Computed values

With r²SCAN, we obtain for an O vacancy with added 2 F near the interface of amorphous La2O3 on amorphous SiO2 (1.8 Å into the amorphous La2O3 from interface 1) (remark: one site in one model; a metastable level in HSE06; includes a wider rearrangement of the stack; the same calculation in HSE06 missed its lab check) a (+1/0) charge transition level above the VBM of amorphous La2O3 of 0.54 eV.
With r²SCAN, we obtain for the Mn_{Al} defect in α-Al2O3 (R-3c) (N↑ − N↓ equivalent to 3 μB at q = +1 and 4 μB at q = 0) (remark: a lower electronic state was found; such values missed their lab check) a full width at half maximum of the emission band at 0 K for electron capture at charge +1 of 0.81 eV and an emission FWHM at 0 K for hole capture in charge state 0 of 0.71 eV.
With r²SCAN-D4//rev-vdW-DF2, we obtain for solid Zr(C11H23N2)(C5Me5)Cl2 (C11H23N2 has SMILES CCN=C([N-]C(C)(C)C)C(C)(C)C) (molecular crystal, P21/c, Z = 8 (primitive cell), ordered model of the disordered structure) (remark: the same calculation in rev-vdW-DF2 missed its lab check on differences between like compounds) a static sublimation energy without vibrational contributions of 126.5 kJ mol⁻¹, a latent heat of sublimation at 298 K, estimated by subtracting 2RT from the static energy of 121.6 kJ mol⁻¹ and a D4 vdW part of the vibrationless sublimation energy of 84.2 kJ mol⁻¹.
Calculations on diamond (Fd-3m structure) in which thallium substitutes for 1.56% of the carbon atoms (2.8×10²¹ impurities per cubic centimeter) (regularly spaced neutral dopants, constrained to the pristine r2SCAN cell, no SO coupling) with TASK on r²SCAN geometries (remark: not checked against measurements; the valence band edge is ill-defined) yield a calculated majority-channel Tl p gap-level centroid, E − E_VBM of 0.35 eV, a calculated onset of the majority-spin Tl p-derived gap state above the VBM of 0.04 eV, a calculated E_top(Tl p, majority spin, in gap) − E_VBM of 0.80 eV, an electron occupancy of the spin-up (majority) Tl p level in the gap of 100 % and a Tl weight of the majority-spin Tl p gap level of 27 %.
With optB88-vdW on rev-vdW-DF2 geometries, we obtain for an ordered monolayer of the thiol C6HF5S (R-SH → RS* + ½ H2, R = pentafluorophenyl) on (111) face of bare iridium (areal density 2.62 nm⁻², 1-molecule supercell) (remark: not checked against measurements; a thicker slab probably binds a little more strongly; a ring has leant over, and binds through its carbons) a grafting energy per molecule from the vapour onto the ungrafted surface (favourable when negative) of -2.02 eV.
With r²SCAN+rVV10, we obtain for the band of the O-H stretch of hydrogen-bonded OH bonded to Ta (one mode per cell) at the reacting site after the step Ta-O-H* + HfCl4 → Ta-O-HfCl3* + HCl (earlier: TaCl5 binds at O-H and loses Cl as HCl, then H2O replaces the grafted group's Cl with OH, releasing HCl (four times)) on α-cristobalite SiO2(101) with 4.9 single silanols per nm² (1.6 nm² cell) (remark: the product may have lower forms) a mean internuclear distance r of the bonds taking part in the stretch of 0.979 angstrom, a Cartesian IFC between the bonded atoms in the bond direction of 41.0 eV/Å² and a dHB(H···O) of 1.79 angstrom.
Calculations on the Pt cluster of 4 atoms on β-Si3N4(10-10) carrying 4.5 NH2/nm² and 4.5 NH/nm² (lowest total energy among the structures sampled, no cluster-surface reaction) with r²SCAN+rVV10 (remark: this method missed its lab check; rests on an intact structure that is metastable against reacting with the surface; the flat form isn't level) yield an E_f/atom, referenced to the bulk metal of 1.96 eV, an average binding energy per atom of the supported cluster, free-atom reference (positive = bound) of 4.15 eV and a dissociation energy into adsorbed 2-atom and 2-atom clusters of 2.99 eV.
Calculations on Cd-doped wurtzite ZnO with Cd on 8.33% of cation sites ((0001) layer biaxially strained by 0%, one Zn44Cd4O48 quasirandom cell, no configurational averaging) with r²SCAN+rVV10 (remark: not checked against measurements) yield a lattice parameter a of 3.257 angstrom and a unit-cell dimension along the c axis of 5.233 angstrom.
Calculations on GaSb (F-43m) (uniaxial strain ⊥ (111), zero transverse strain) with r²SCAN yield a small-strain longitudinal modulus of 111 GPa.
Calculations on diffusion of the interstitial N in bulk C54 TiSi2 with r²SCAN+rVV10 (remark: the same calculation in r2SCAN missed its lab check) yield a migration energy (Em) of 0.95 eV.
Calculations on V_{O}-Sc_{Hf} in baddeleyite-type HfO2 (charge +2, spin 1/2, on the O site with 3 Hf at a mean 2.08 Å, about C1 symmetry, nucleus: O with 1 Sc at 2.17 Å and 2 Hf at 2.19 to 2.31 Å, with the most spin) with HSE06 yield an isotropic part of the ¹⁷O hyperfine tensor of -45.2 MHz, an electron–nuclear dipolar coupling constant T for ¹⁷O (A∥ = A_iso + 2T) of -117 MHz, an eQV_zz/h at the ¹⁷O nucleus of -13.2 MHz, a ηQ of 0.14, an integrated spin magnetization in the atom's Voronoi volume of 0.772 electrons and a s-orbital spin population in the atom's PAW sphere of 0.011 electrons.
Calculations on O_{P}-N_{P} in ZB InP (Q = 0, S = 1/2, point group ~Cs) with DD-PBE0 on HSE06 geometries yield a net unpaired spin on all indium atoms combined of 0.48 electrons, a net unpaired spin on all nitrogen atoms combined of 0.09 electrons, a net unpaired spin on all oxygen atoms combined of 0.07 electrons and a net unpaired spin on all phosphorus atoms combined of 0.35 electrons.
With HSE06, we obtain for the Pd_{Si} defect in 4H-SiC (4H polytype, charge -1, spin 3/2, on the hexagonal site of Si, about C3v symmetry, nucleus: C with 4 Si at 1.87 to 1.89 Å, 4.77 Å from the atom with the most spin, mean of 6 alike) an isotropic ¹³C hyperfine coupling constant of 5.02 MHz, a b(¹³C) (where A∥ = a + 2b) of 1.12 MHz, an integrated spin magnetization in the atom's Voronoi volume of 0.028 electrons, a s-orbital spin population in the atom's PAW sphere of 0.003 electrons and a p-projected spin magnetization within the atom's PAW sphere of 0.016 electrons.
With r²SCAN+rVV10//rev-vdW-DF2, we obtain for HCHO(ads) → CH2(ads) + O(ads) on Rh(111) at a F precoverage of 11.9 nm⁻² (supercell area of 1.01 nm²) (remark: not checked against measurements; the slab's lower magnetic state isn't used) a reaction energy E_rxn, non-interacting separate adsorbates of 1.19 eV.
Calculations on the Ag_{i} defect in ordered Sc0.125Al0.875N (Cm) (alloy with ordered site occupancies) with r²SCAN with HSE06 band edges (remark: a lower state may be missing; not converged with the cell's size) yield a no-phonon line energy for hole trapping by the defect in charge state -1 of 4.52 eV, a Franck-Condon shift dFC for capture of a hole by a center of charge -1 of 0.84 eV, an average phonon energy ⟨ħω⟩ for hole trapping at a defect of charge -1 of 64 meV, a classical activation energy for non-radiative capture of a hole by the defect with charge -1 of 4.03 eV and an emission FWHM at 300 K for hole capture in charge state -1 of 0.59 eV.
With r²SCAN+rVV10, we obtain for MgO (rock salt) with 2 of Mg substituted by Ge plus 2 Mg-site vacancies in 16 formula units (minimum-energy configuration among those examined, no residual stress, sp. gr. P4mm) (remark: not checked against measurements) an effective number of neighbours coordinating germanium of 5.6, a maximum displacement of germanium atoms from their ideal sites of 0.03 angstrom and a maximum displacement of oxygen atoms from their ideal sites of 0.24 angstrom.
Calculations on the C_{O} defect in cubic In2O3 (net spin moment: 1 μB for charge +5, 0 μB for charge +4, metastable defect configuration for charge +4) with r²SCAN (remark: it has rearranged away from the named sites; one charge is never the lowest (negative U); the same atoms are lower as another defect; an unsure charge correction; the host also self-traps holes; such barriers missed their lab check, and real ones can be far lower) yield a classical h⁺ capture barrier (CCD curve crossing, q_initial = +4) of 0.00 eV.
Calculations on a bilayer of GaSe-type GaInSe2 (Se-Ga-In-Se from the bottom) on ZrSe2 in AbC BccB stacking (stacking order: bottom → top, anions: uppercase, in-plane lattices: strained to match) with rev-vdW-DF2 (remark: not checked against measurements) yield a valence band maximum with respect to the top-surface vacuum level of -6.095 eV and a CBM energy referenced to the top-surface vacuum level of -5.532 eV.
With PBEsol on r²SCAN geometries, we obtain for Cd on C's site in Mo2C (Pbcn) (remark: not checked against measurements) a Cd impurity formation energy, referenced to bulk Cd and diamond of 7.98 eV.
With LDA on r²SCAN+rVV10 geometries, we obtain for a free-standing fluorite (Fm-3m) CeO2(111) slab with 5 cation layers (NH-for-O exchange at a coverage of 3 per 51 Å² on each surface) (remark: not checked against measurements; sensitive to the arrangement of H) a magnitude of the vacuum-level offset between the two faces of 0.00 eV.
Calculations on the Ba_{Al} defect in CuAu-I Ga0.5Al0.5As (ordered alloy, under the most favorable growth conditions for the defect, Δμ_Ba = -2.64 eV and Δμ_Al = -1.1 eV relative to the elemental phases) with r²SCAN with HSE06 band edges (remark: not converged with the cell's size; not checked against measurements) yield a formation energy (charge -1, Fermi level at VBM) of 4.38 eV and a defect formation enthalpy with the Fermi energy at midgap of 3.46 eV.
With transition-state theory on RPBE//r²SCAN+rVV10, we obtain for the reaction H2(g) + Cl* → H* + HCl(g) (exchange with a surface group; the molecule's H atom bonds to the surface group's Cl atom, and the rest of the molecule stays on the surface) at a surface Ga atom on otherwise clean GaAs(001) c(4x4)α (adjacent As capped with H, central dimer of the block, 1.28 nm² supercell) (remark: not checked against measurements) a log10 of the reaction rate per free site in s⁻¹ from the gas at 1 Torr and 400 °C of -7.6, a log10 of the reaction rate per free site in s⁻¹ from the gas at 1 Torr and 550 °C of -5.4 and a log10 of the reaction rate per free site in s⁻¹ from the gas at 1 Torr and 700 °C of -3.9.
With r²SCAN+rVV10, we obtain for monoclinic ZrO2 of space group P21/c doped with La (6.25% of cation sites) and Sc (6.25% of cation sites), compensated by vacancies on 3.12% of O sites (stress-free, Zr28La2Sc2O62 SQS supercell, one configuration) (remark: not checked against measurements) an average ion-clamped dielectric constant ε∞ of 4.80.
Calculations on NH2NH* → NH2* + NH* on Ni(111) with rev-vdW-DF2 (remark: this method missed its lab check) yield a transition-state energy relative to the adsorbed reactant of 0.63 eV.